MgMn2F6 (space group R-3), (10-11) surface, 9.2 Å film; r2SCAN+rVV10; ionization energy: 6.0 eV
Cs2SrZn2S4 (space group C2/m), (010) surface, 8.1 Å film; r2SCAN meta-GGA; electron affinity: 2.1 eV
Ga$_6$Te$_5$Se (space group Cm); r2SCAN+D3(BJ); CBM effective mass: 0.26 m₀
In$_3$AlP$_2$As$_2$ (space group P3m1), neutral v$_{\mathrm{As}}$ (next to 4 In), 32-atom cell; HSE06 hybrid DFT (remark: doubtful); net spin magnetization integrated over the cell: 0.500 Bohr magnetons; largest single-site spin moment (m$_{max}$): 0.063 Bohr magnetons
Mo$_2$Pd$_3$, (001) slab, about 10 Å thick ({100} on the underlying cubic axes), with Pt for the outermost Pd; vdW-DF3-opt1; mean density of states in a window of roughly ±0.2 eV centred on E$_F$: 1.026 states/eV per atom
Co$_7$Cu (space group Imm2), (100) surface plane, 4.9 Å film; r2SCAN meta-GGA; magnetic moment: 1.6 μ_B/atom
SrAgCuSi2 (space group I-4m2), Pt substituting for Ag, 1 in 5; DFT (PBEsol); mean density of states in a window of roughly ±0.4 eV centred on E$_F$: 0.348 states/eV per atom
Ir$_5$GaAl$_4$ (space group P4/mmm), neutral v$_{\mathrm{Ir}}$ (site 1 of 3), 40-atom cell; rMS-RPBEl; mean density of states in a window of roughly ±0.4 eV centred on E$_F$: 0.244 states/eV per atom